RPBE//rev-vdW-DF2 predicts that the SiH₂I₂* → SiHI₂* + H* step on a CoSi(100) slab with Co/Si termination and 3.2 Me-amd per nm² already adsorbed (1.56 nm² cell, Me-amd: N,N'-dimethylacetamidinate) (remark: the layer rearranges into a lower form than its reference; the layer has a lower arrangement that the search missed; the barrier may be too low, as DFT didn't follow the whole path) has a reverse activation barrier from the separately adsorbed products of 1.65 eV.